Calculated properties

formula & case & method & remark & solute energy at the most stable free-surface site on either side of the fracture, relative to substitutional solution in bulk Ru (negative = segregates) [eV] \\
\hline
Ti in hcp Ru at the symmetric tilt grain boundary with boundary plane (11-22) and rotation axis [1-100] & one solute atom per 0.95 nm² & r²SCAN & not checked against measurements; the host has moments that may be an artifact & -0.49 \\